DFT results

DFT-r2SCAN run on Eu2ZnH4I2 (C2) finished: calculated density = 5.39 g/cm^3, ΔE vs. competing phases = 42 meV per atom, E_coh per atom = 2.82 eV atom⁻¹
r2SCAN+U run on C1 Mn1 O3 (P2/c) finished: formation energy per atom = -1.8 eV atom⁻¹; vs lab value: C1 Mn1 O3 (R-3c): formation enthalpy -212 kcal/mol (298 K, precipitated)
r2SCAN+U run on ZrVF6 (P-31m) finished: calculated density = 3.43 g/cm^3
CAM-B3LYP run on Ca1 F4 Sr1 (R-3m) finished: calculated energy gap at the CAM-B3LYP level = 12.15 eV
DFT-r2SCAN run on Fe1 P1 Pd4 (Cmcm) (remark: the magnetic order is undecided) finished: maximum atomic magnetic moment μ_max = 3.45 μ_B, magnetic polarization J = 0.51 T, magnitude of the spin polarization at the Fermi level = 32 %, energy of the lowest non-ferromagnetic order relative to the ferromagnetic state = 0.0 meV per magnetic atom
DFT-r2SCAN run on Ag5 O12 Re3 (P1), nonmagnetic calculation finished: calculated E_g (direct) = 2.67 eV
r2SCAN+rVV10 run on ScHBr2 (P63/mmc) finished: formation energy per atom = -1.5 eV atom⁻¹
DFT-r2SCAN run on Li6Co3I14 (P-1) finished: net magnetic moment μ = 0.0 μB/atom
DFT-r2SCAN run on TiTaCrB6 (P-6m2) finished: net magnetic moment μ = 0.2 μB/atom
DFT-HSE06 run on Ba1 Ca1 Sn1 (Pnma) finished: net magnetic moment μ = 0.0 μB/atom
DFT-HSE06 run on Al1 H6 K2 Li1 (Fm-3m) finished: calculated E_g (direct) = 4.03 eV
DFT-HSE06 run on Au1 Cl1 Hg1 S1 (Pbcm) finished: calculated band-gap energy = 3.0 eV